Calculated properties

Calculations on the reaction CH3CH(CH3)OH* → CH3CH(CH2)OH* + H* on Ru(0001) precovered with 2.0 CH2CHCHCH2 per nm² (1.02 nm² cell) with r2SCAN+rVV10//rev-vdW-DF2 (remark: the same calculation in rev-vdW-DF2 missed its lab check on clean surfaces' barriers) yield an E_a from the adsorbed reactant of 0.78 eV and a change in transition-state energy from the clean surface, with both energies relative to the gas of 0.48 eV.